Computed values

Calculations on ZrTa2C [Cmmm, no. 65] (ε_biax = +2% in the (001) plane, all other strains zero) with PET-OMat-S (machine-learned potential) yield a lowest zone-center optical phonon frequency (negative if imaginary) of 119.4 cm-1.
Calculations on Y2CuGa [Fm-3m, no. 225] with hybrid DFT (HSE06) yield a lowest zone-center optical phonon frequency (negative if imaginary) of 78.56 cm-1.
Calculations on Na2AgBr3 [Immm, no. 71] with SevenNet-l3i5+D3(BJ) (machine-learned potential) yield a lowest zone-center optical phonon frequency (negative if imaginary) of 42.14 cm-1.
Calculations on Zn2Si [Fm-3m, no. 225] (+2% (001) biaxial strain) with DFT (LDA) yield a lowest zone-center optical phonon frequency (negative if imaginary) of 128.2 cm-1.
With PET-OMAD-S (machine-learned potential), we obtain for WRuSiGe3 [Cm, no. 8] a lowest zone-center optical phonon frequency (negative if imaginary) of 111.5 cm-1.
With DFT (r2SCAN), we obtain for Na2YBiO4 [P2/m, no. 10] (under 7.5 GPa pressure) a lowest zone-center optical phonon frequency (negative if imaginary) of 74.58 cm-1, a direction-averaged optical dielectric constant of 4.241 and a mean long-wavelength refractive index of 2.059.
Calculations on hcp iron (-0.75% (11-20) biaxial strain) with DFT (LDA) yield a lowest zone-center optical phonon frequency (negative if imaginary) of 258.9 cm-1.
With DFT (r2SCAN), we obtain for Ta2Ni [I4/mmm, no. 139] a lowest zone-center optical phonon frequency (negative if imaginary) of 102.3 cm-1.